Simulation summary

formula & case & theory & remark & result \\
\hline
BuPO3H2 adsorbed on TiN(111), with a full layer of NH in the places of the next N & coverage 0.68 per nm², intact & rev-vdW-DF2 & not checked against measurements; an idealized termination & adsorption energy E$_{ads}$ (negative = exothermic) -0.83 eV \\
SiH$_3$(NiPr$_2$) on amorphous HfO$_2$ with 6.7 OH/nm² & coverage 0.84 per nm², intact & RPBE-D3//r2SCAN+rVV10 & not checked against measurements; one small patch, and a learned potential made the glass & adsorption energy E$_{ads}$ (negative = exothermic) -0.97 eV \\
C$_2$H$_2$ on amorphous Al$_2$O$_3$ with 7.2 OH/nm² & coverage 0.90 per nm², intact & ωB97M-V//r2SCAN+rVV10 & not checked against measurements; one small patch, and a learned potential made the glass; the surface is metastable, as it has a lower form; at best metastable, as a reacted form is lower in r2SCAN+rVV10 & adsorption energy E$_{ads}$ (negative = exothermic) -0.49 eV \\
MeOH adsorbed on Si(111), with one H on each top Si atom & coverage 0.87 per nm², intact & RPBE-D3//r2SCAN+rVV10 & not checked against measurements & adsorption energy E$_{ads}$ (negative = exothermic) -0.17 eV \\
surface-bound H$_2$O on silicon-terminated CoSi$_2$(111) & - & r2SCAN+rVV10//rev-vdW-DF2 & the same calculation in rev-vdW-DF2 missed its lab check & E$_{ads}$ (negative if bound) -0.46 eV \\
AlMe3 adsorbed on bare Al(111) & coverage 0.91 per nm², intact & rev-vdW-DF2 & the same calculation in r2SCAN+rVV10 missed its lab check; counts from the monomer, though the vapour can be largely dimers & adsorption energy E$_{ads}$ (negative = exothermic) -0.67 eV \\
BuPO3H2 adsorbed on amorphous SiO2 with 4.1 Si-CH3 per nm² & coverage 0.69 per nm², intact & HSE06-D3//r2SCAN+rVV10 & not checked against measurements; one small patch, and a learned potential made the glass & adsorption energy E$_{ads}$ (negative = exothermic) -1.06 eV \\
PF$_3$ on N-precovered Ru(0001) (3.8 N/nm²) & 1.59 nm² cell & optB88-vdW//rev-vdW-DF2 & the same calculation in rev-vdW-DF2 missed its lab check on clean surfaces & E$_{ads}$ (negative if bound) -1.63 eV \\
O$_2$ on the unhydroxylated, clean rutile TiO$_2$(110) slab & coverage 0.87 per nm², intact & RPBE-D3//r2SCAN+rVV10 & not checked against measurements; depends on the slab's thickness & adsorption energy E$_{ads}$ (negative = exothermic) -0.11 eV \\
enol of pentane-2,4-dione adsorbed on the clean (10$\bar{1}$0) face of AlN & coverage 1.08 per nm², intact & r2SCAN+rVV10 & not checked against measurements; at best metastable, as a reacted form is lower in r2SCAN+rVV10 & adsorption energy E$_{ads}$ (negative = exothermic) -3.30 eV \\
Al(CH$_3$)ClI adsorbed on an aluminum-terminated γ-TiAl(110) slab & - & rev-vdW-DF2 & this method missed its lab check; some starts fell apart, so it may be short-lived & E$_{ads}$ (negative if bound) -1.82 eV; formation energy relative to Al(s), CH$_4$(g), HCl(g), HI(g) and H$_2$(g) -3.23 eV \\
AlF$_3$* on Al/Ni-terminated NiAl(110) & - & RPBE//rev-vdW-DF2 & the same calculation in rev-vdW-DF2 missed its lab check & E$_{ads}$ (negative if bound) -1.21 eV; formation energy relative to Al(s), HF(g) and H$_2$(g) -4.73 eV \\
CH$_2$/C54-TiSi$_2$(001), clean surface & coverage 0.64 per nm², intact & optB88-vdW & not checked against measurements; the thin slab distorts; the surface is metastable, as it has a lower form & adsorption energy E$_{ads}$ (negative = exothermic) -4.64 eV \\
MoO2(acac)2 adsorbed on Mo(110) precovered with 9.1 H per nm² & 1.75 nm² cell, acac: acetylacetonate & rev-vdW-DF2 & this method missed its lab check on clean surfaces & E$_{ads}$ (negative if bound) -5.60 eV \\
HF adsorbate on the Al termination of θ-CuAl$_2$(001) with an existing fluorine adlayer of 10.9 atoms nm⁻² & 1.46 nm² cell & rev-vdW-DF2 & this method missed its lab check on clean surfaces; the surface itself rearranges; the layer rearranges into a lower form than its reference; the layer has a lower arrangement that the search missed; the search may have missed a lower arrangement of the layer; may include a further rebuilding of the surface & E$_{ads}$ (negative if bound) -0.89 eV \\
Ir(CH2CHCH2)(CO)3 adsorbed on Al/Ir-terminated IrAl(110) & - & optB88-vdW//rev-vdW-DF2 & the same calculation in rev-vdW-DF2 missed its lab check; some starts fell apart, so it may be short-lived & E$_{ads}$ (negative if bound) -3.50 eV; formation energy referenced to solid Ir and gas-phase CH$_4$, H$_2$O and H$_2$ 5.88 eV \\